Crystal  Space group  System  Functional  c-axis κ_lat at 300 K from first-principles Boltzmann transport (r²SCAN) [W/m·K]
MgCdSe2  Pna21, No. 33  temperature: 300  r2SCAN+rVV10  4.63